BEEF-vdW gives Gd3Pd3CdSn2 (space group Amm2) (remark: doubtful: it includes the strain energy of another functional's geometry) a GdPdSn–GdPdCd mixing energy (P-62m endmembers as reference) of 9.895 meV per atom.